{"formula": "otherwise H-terminated Si(001)-(2×1) with nonrebonded SB steps", "case": "reaction BH3(g) → BH2* + H* (dissociative adsorption) at two neighbouring atoms of a step's edge (bare Si and bare Si), 4.73 nm² simulation cell", "xc": "HSE06-D3(BJ)//r2SCAN+rVV10", "remark": "not checked against measurements", "adsorption energy before reaction (negative if bound) [eV]": -1.15, "energy of reaction, from isolated reactants to product [eV]": -2.11}
{"formula": "α-cristobalite SiO2(101) with 4.9 Q3 silanols (single Si-OH) per nm²", "case": "reaction O-AlMe2* + N2H4 → O-AlMe(NHNH2)* + CH4 (co-reactant's ligand exchange; following O-H* + AlMe3 → O-AlMe2* + CH4; the grafted Al is bonded to one O and one OH of the surface), 1.63 nm² simulation cell", "xc": "HSE06-D3(BJ)//r2SCAN+rVV10", "remark": "not checked against measurements", "adsorption energy before reaction (negative if bound) [eV]": -1.15, "E_rxn at the most stable site found (separated products vs. separated reactants) [eV]": -1.39, "reaction energy from separated reactants to adsorbed products, before desorption [eV]": -0.68}